Computed values

Ti substituting for Hf at the (011) twin boundary in monoclinic HfO2, substituting on the most compressed Hf site, charge 0, one solute atom per 1.13 nm² by r2SCAN meta-GGA (remark: not checked against measurements) => solute binding energy relative to a substitutional site in bulk HfO2, negative if bound -0.13 eV